Simulation summary

Q: What does ωB97X-D3(BJ) give for gaseous Fe(chd)(CO)3 (name: tricarbonyl(1,3-cyclohexadiene)iron)?
A: The distance from the Fe centre to the nearest ligand C atom is 1.776 Å, the maximum Fe–C distance (central atom to ligand) is 2.074 Å, the smallest ∠(C–Fe–C) is 94 deg, the largest C–Fe–C bond angle is 101 deg, the smallest C-Fe-chd angle is 116 degrees and the largest C-Fe-chd angle is 121 degrees.